formula; space group; functional; average Bader charge of Sc [e]; average Bader charge of Ge [e]; average Bader charge of P [e]; average Bader charge of Se [e]
Sc6GeP2Se3; C2/m; r²SCAN; 1.66; -1.89; -1.89; -1.42